DD-PBE0 on HSE06 geometries gives Ir incorporated on the Ti sublattice in rutile TiO2 (space group P42/mnm) (charge +3, spin 1, about D2h symmetry, nucleus: Ti with 6 O at 1.91 to 2.09 Å, 3.65 Å from the atom with the most spin, mean of 4 alike) (remark: hardly checked against measurements for such a metal; the ground state is unsure) an isotropic ⁴⁷Ti hyperfine coupling a of -0.89 MHz and an axial ⁴⁷Ti hyperfine coupling b (A∥ = a + 2b) of -0.18 MHz.